Simulation summary

- AlN in P63mc, interstitial Be at the threading edge (a-type) dislocation, Burgers vector 1/3⟨11-20⟩, line along [0001], glide plane (1-100), core structure: 4 ring, one defect per 10.0 Å of line: r2SCAN meta-GGA nearest-neighbor distance of Be at the dislocation core, charge state 0 1.63 Å, Löwdin atomic charge of Be at the dislocation core (defect charge state 0) 1.58 e, distance of the lowest-energy site from the dislocation core centre, charge state 0 1.4 Å, excess Voronoi volume of its most stable site in the clean dislocation core, for charge state 0 5.4 %